Simulation summary

Calculations on VO2(R) with MS-PBEl yield a magnetic moment per atom of 0.3 μ_B/atom.

Calculations on Ba2OsCoO6 in Fm-3m with TM (remark: not the ground state) yield a magnetic moment per atom of 0.4 μ_B/atom.

With LAK, we obtain for FeAg3F7 in Cmmm (+5.4% shear strain between [100] and [001]) a magnetic moment per atom of 0.4 μ_B/atom.

With rSCAN, we obtain for NaBaVF6 in P312 (biaxially strained by -0.5% in the (0001) plane) a magnetic moment per atom of 0.2 μ_B/atom.